Task: estimate the ωB97M-V//r2SCAN+rVV10 result for RuCp2 adsorbed on Ge(100)-(2×1), with one SH and one H on each dimer, and every SH on the same side of the row (coverage 0.78 × 10¹⁴ cm⁻², molecular state) (remark: not checked against measurements).
Answer: E_slab+ads − E_slab − E_ads,free -0.79 eV

Q: What does RPBE//rev-vdW-DF2 give for CH2CHCHCH2 adsorbed on the Ir(100) surface (remark: the same calculation in rev-vdW-DF2 missed its lab check on binding energies)?
A: The G_ads (harmonic), 10 Pa, 200 °C is -0.33 eV, the G_ads (harmonic), 10 Pa, 300 °C is -0.04 eV and the G_ads (harmonic), 10 Pa, 400 °C is 0.24 eV.